First-principles data

A free-standing 1.3 nm thick (0001) film of TaN in P-6m2 (9 atomic layers, both faces Ta-terminated, with 6.7 O atoms/nm² adsorbed in an ordered layer on the top face, 300 K, current along [11-20]) was studied in r²SCAN (remark: not checked against measurements; a slightly lower magnetic state may exist), where its Sharvin conductance per unit width with EF shifted by -0.2 eV equals 9.16 G₀/nm, its Sharvin conductance per unit width with EF shifted by -0.1 eV equals 8.97 G₀/nm, its Sharvin conductance per unit width with EF shifted by +0.1 eV equals 6.76 G₀/nm and its Sharvin conductance per unit width with EF shifted by +0.2 eV equals 5.58 G₀/nm.